DFT results

At the r2SCAN level, CaB$_{4}$O$_{7}$ (Pmn2$_{1}$) shows an incompressibility of 144 GPa.

According to r2SCAN, Cu$_{2}$LuSi$_{2}$ (I4/mmm) has an incompressibility of 129 GPa.